Calculated properties

Q: What does DFT-r2SCAN give for As substituting for In in In (I4/mmm) (1 in 32)?
A: The density of states within about 0.4 eV of the Fermi energy is 0.403 states/eV per atom.